Simulation summary

Zn3Se2Te (space group P3m1) by DFT (PBEsol) -> lowest optical phonon at the zone centre (negative if imaginary) 28.15 cm⁻¹
CoPtB2 (space group Amm2) by r2SCAN meta-GGA -> lowest optical phonon at the zone centre (negative if imaginary) 169.0 cm⁻¹
WMo$_2$Cr (space group F-43m, cubic) by r2SCAN meta-GGA -> lowest optical phonon at the zone centre (negative if imaginary) 187.2 cm⁻¹
delafossite AgAlO2 (space group R-3m), at 3 GPa by r2SCAN meta-GGA -> lowest optical phonon at the zone centre (negative if imaginary) 94.67 cm⁻¹, mean lattice thermal conductivity at 300 K 52.41 W/(m K), lattice thermal conductivity across the c axis at 300 K 56.03 W/(m K), lattice thermal conductivity along the c axis at 300 K 45.15 W/(m K), mean lattice thermal conductivity at 300 K with a single isotope of each element 53.08 W/(m K)
MgInGaTe$_2$S$_2$ (space group P1, triclinic) by PET-MAD-S 1.6 (machine-learned potential) -> lowest optical phonon at the zone centre (negative if imaginary) 69.75 cm⁻¹
ZrHf$_2$S$_2$Se$_4$ (space group P3m1, trigonal) by r2SCAN+D3(BJ) -> lowest optical phonon at the zone centre (negative if imaginary) 18.03 cm⁻¹
AuPbSb (space group F-43m, cubic) by HSE06 hybrid DFT -> lowest optical phonon at the zone centre (negative if imaginary) 71.64 cm⁻¹
BaLaHf2O6 (space group P4/mmm) by DFT (PBEsol) -> lowest optical phonon at the zone centre (negative if imaginary) -59.73 cm⁻¹